Simulation summary

When the reaction ZrBr2* + F* + HBr(g) → ZrBr3* + HF(g) at a top Zr atom (originally bonded to 6 F; already out on the surface, 6.4 Å from its lattice site) on surface-fluorinated monoclinic ZrO2(-111) (F coverage: 18.0 atoms/nm²) (rebuilt surface, 1.33 nm² simulation cell) is calculated with HSE06-D3(BJ)//r²SCAN+rVV10 (remark: not checked against measurements; the surface has many rebuilt forms, and lower ones may exist; the surface is metastable, as it has a lower form), the reaction energy of the ligand's uptake is 0.11 eV.